First-principles data

- interstitial O in amorphous InGaZnO4 (cooled at 270 K/ps), at a site where it rests at charge 0 as a peroxide ion, with O bonded to Ga at 2.05 Å, and O bonded to Zn at 1.98 Å, In at 2.28 Å, In at 2.29 Å: hybrid DFT (HSE06) (remark: a learned potential made the glass; not checked against measurements, and a related check on crystals missed; the RPA puts such levels lower in energy; one site in one model; includes a lasting rearrangement of the glass) (0/-2) thermodynamic transition level below the conduction band edge 1.20 eV
- vacant O site in amorphous In–Ga–Zn oxide (In:Ga:Zn = 1:1:2), mean over samples: DFT (r2SCAN) (remark: a learned potential made the glass; not checked against measurements; the RPA puts such levels lower in energy) energy of the conduction band minimum relative to the (+2/0) transition level, between each charge state's most favourable site -0.24 eV